At the DFT-HSE06 level, the HfTlS₂Cl (100) surface (P2₁/m, no. 11) (16.0 Å film) shows a surface energy of 0.13 J/m².